First-principles data

crystal  system  theory  remark  segregation energy with the solute's ground-state site in bulk CuAl2 taken as zero (negative when bound) [eV]
O at an interstitial site of the asymmetric 31° (-5 -3 4)/(-3 2 1) grain boundary in θ-CuAl2  site ranked 80 of 88 from the most stable by a learned potential, 0.91 solute atoms per nm²  r²SCAN  not checked against measurements  1.73